Computed values

(V_O + H) near the interface of amorphous SiO₂ with overlying monoclinic HfO₂(001), 0.7 Å into the monoclinic HfO2 from interface 1; hybrid DFT (HSE06) (remark: one site in one model; a metastable level; includes a wider rearrangement of the stack; its rebonding leaves an atom further out short of a bond; this method missed its lab check); ε(+1/0) − E_VBM (monoclinic HfO₂) 4.99 eV; ε(0/-1) − E_VBM (monoclinic HfO₂) 4.52 eV